Simulation summary

* TiLi3N2(2 1 1) surface in Ia-3: r2SCAN surface energy 0.59 J/m2
* BaCaZr2O6 in R3: HSE06 theoretical min. direct gap 5.51 eV
* Sn2Cs2Se3(1 0 0) surface in P213: r2SCAN+rVV10 ionization potential (IP) 3.73 eV
* Ti5ZrC3 in C2/m: r2SCAN ρ 4.88 g/cm³, decomposition energy ΔE_d (compound minus competing phases) 71 meV/atom, energy of cohesion 6.45 eV per atom, density of states at the Fermi level 0.60 per eV per atom
* Y2BaS4 in P-4m2: r2SCAN+rVV10 formation energy -2.37 eV per atom
* FeTe2(1 0 1) surface in Pnma, NM calculation: r2SCAN+rVV10 surface energy 0.95 J/m2
* Ge2TeS6 in Cc: r2SCAN+rVV10 total magnetic moment per atom 0.00 μB per atom
* Mg2TaN3 in Fddd, (103) surface: r2SCAN surface energy 1.27 J/m2
* AuPd2Ni2 in I4/mmm, double counting: fixed, kelvin: 600: PBEsol+DMFT at 600 K with a fixed double counting DMFT magnetic-ion character of the band-edge states (lesser of the two edge values, 0 if there is no gap or a broad band defines it) 0.00 %
* In6O10 in P21/c: r2SCAN total magnetic moment per atom 0.00 μB per atom
* Re8La4SrBaO24 in Pm: HSE06 theoretical E_g 2.32 eV
* FeNi5Ge3 in Pnma: r2SCAN site magnetic moment (max.) 2.44 Bohr magnetons, saturation magnetization 0.00 T, magnitude of the spin polarisation P at the Fermi energy 0.00 %, FM stabilisation energy against the most favourable competing order -26.9 meV per magnetic atom
* Fe3MnN4 in I-42m: r2SCAN decomposition energy ΔE_d (compound minus competing phases) 44 meV/atom, density of states at the Fermi level 0.33 per eV per atom
* MoGe4P4 in P-1: r2SCAN+rVV10 ρ 4.97 g/cm³, energy of cohesion 4.16 eV per atom, density of states at the Fermi level 0.073 per eV per atom
* VNbSrNaO6 in Fdd2: r2SCAN atomic volume 11.9 Å^3/atom
* Al2RhSe5 in R-3m: r2SCAN+rVV10 atomic volume 23.0 Å^3/atom